DFT results

We ran rev-vdW-DF2 on an ordered monolayer of the silanetriol C8H20O3Si (O-H* + R-Si(OH)3 → O-Si(OH)2R* + H2O, R = octyl) on hydroxylated monoclinic HfO2(001), with 7.6 bridging OH per nm² (3.79 molecules per nm², 1 per cell) (remark: the silanes aren't cross-linked) and found that its number of gauche torsions along the tails, Ng is 0 per cell, its average number of molecule–surface bonds is 2 per molecule, its distance from the adsorbed molecule's Si to the surface O it is bonded to is 1.65 Å and its distance from the adsorbed molecule's O to the surface Hf it is bonded to is 2.39 Å.

When an ordered monolayer of the carboxylic acid C5H10O2 (R-COOH → RCOO* + ½ H2, R = butyl) on bare Ir(111) (4.49 molecules per nm², 2 per cell) is calculated with rev-vdW-DF2, the number of gauche torsions along the tails, Ng is 0 per cell, the average number of molecule–surface bonds is 2 per molecule and the mean bonding distance between oxygen in the molecule and iridium in the surface is 2.12 Å.

When an ordered monolayer of the thiol C18H38S (R-SH → RS* + ½ H2, R = octadecyl) on bare β-Mo2N(001) (3.69 molecules per nm², 2 per cell) is calculated with rev-vdW-DF2 (remark: r2SCAN+rVV10's magnetism here may be an artefact), the number of gauche torsions along the tails, Ng is 0 per cell, the average number of molecule–surface bonds is 3 per molecule and the mean bonding distance between sulfur in the molecule and molybdenum in the surface is 2.57 Å.

When an ordered monolayer of the carboxylic acid C7H5F9O2 (R-COOH → RCOO* + H*, R = 1H,1H,2H,2H-perfluorohexyl, H* on a surface anion) on bare rutile TiO2(110) (molecules packed at 2.09 per nm², 2 to a cell) is calculated with rev-vdW-DF2 (remark: sensitive to the slab's thickness), the number of gauche torsions along the tails, Ng is 0 per cell, the average number of molecule–surface bonds is 2 per molecule and the mean bonding distance between oxygen in the molecule and titanium in the surface is 2.07 Å.

When an ordered monolayer of the carboxylic acid C19H38O2 (R-COOH → RCOO* + H*, R = octadecyl, H* on a surface anion) on bare ZnO(10-10) in the wurtzite structure (molecules packed at 2.98 per nm², 1 to a cell) is calculated with rev-vdW-DF2, the number of gauche torsions along the tails, Ng is 0 per cell, the average number of molecule–surface bonds is 2 per molecule and the mean bonding distance between oxygen in the molecule and zinc in the surface is 2.01 Å.

We ran rev-vdW-DF2 on an ordered monolayer of the phosphonic acid C18H39O3P (R-PO(OH)2 → RPO3H* + ½ H2, R = octadecyl) on clean Rh(111) single-crystal surface (molecules packed at 3.22 per nm², 1 to a cell) and found that its number of gauche torsions along the tails, Ng is 0 per cell, its average number of molecule–surface bonds is 2 per molecule and its mean bonding distance between oxygen in the molecule and rhodium in the surface is 2.13 Å.

When an ordered monolayer of the thiol C6H5F9S (R-SH → RS* + ½ H2, R = 1H,1H,2H,2H-perfluorohexyl) on clean Cu(100) single-crystal surface (molecules packed at 2.63 per nm², 1 to a cell) is calculated with rev-vdW-DF2 (remark: without the metal adatoms that real thiolates bind), the number of gauche torsions along the tails, Ng is 0 per cell, the average number of molecule–surface bonds is 4 per molecule and the mean bonding distance between sulfur in the molecule and copper in the surface is 2.32 Å.

We ran rev-vdW-DF2 on an ordered monolayer of the alcohol C4H10O (R-OH → RO* + H*, R = butyl, H* on a surface anion) on pristine MgO(100) (molecules packed at 3.25 per nm², 2 to a cell) (remark: protons moved, so the layer isn't quite the equation's product) and found that its number of gauche torsions along the tails, Ng is 0 per cell, its average number of molecule–surface bonds is 1 per molecule and its mean bonding distance between oxygen in the molecule and magnesium in the surface is 2.08 Å.

When an ordered monolayer of the alcohol C4H10O (R-OH → RO* + H*, R = butyl, H* on a surface anion) on pristine (010) surface of β-Ga2O3 (molecules packed at 2.91 per nm², 2 to a cell) is calculated with rev-vdW-DF2, the number of gauche torsions along the tails, Ng is 0 per cell, the average number of molecule–surface bonds is 1.5 per molecule and the mean bonding distance between oxygen in the molecule and gallium in the surface is 1.94 Å.

When an ordered monolayer of the alcohol C8H18O (R-OH → RO* + H*, R = octyl, H* on a surface anion) on pristine GaN(10-10) (molecules packed at 4.06 per nm², 2 to a cell) is calculated with rev-vdW-DF2, the number of gauche torsions along the tails, Ng is 0 per cell, the average number of molecule–surface bonds is 1 per molecule and the mean bonding distance between oxygen in the molecule and gallium in the surface is 1.85 Å.

When an ordered monolayer of the phosphonic acid C18H39O3P (R-PO(OH)2 → RPO3H* + ½ H2, R = octadecyl) on bare CoSi2(111), ending in a Si-Co-Si trilayer (3.28 molecules per nm², 2 per cell) is calculated with rev-vdW-DF2, the number of gauche torsions along the tails, Ng is 0 per cell, the average number of molecule–surface bonds is 1.5 per molecule and the mean bonding distance between oxygen in the molecule and silicon in the surface is 1.75 Å.

We ran rev-vdW-DF2 on an ordered monolayer of the alkyne C20H38 (C-H* + R-C≡CH → C-CH=CHR*, R = octadecyl) on diamond(111):H at full coverage (one H per topmost C atom) (molecules packed at 4.56 per nm², 1 to a cell) and found that its number of gauche torsions along the tails, Ng is 0 per cell, its average number of molecule–surface bonds is 1 per molecule and its bond length from the molecule's C to the surface's C is 1.53 Å.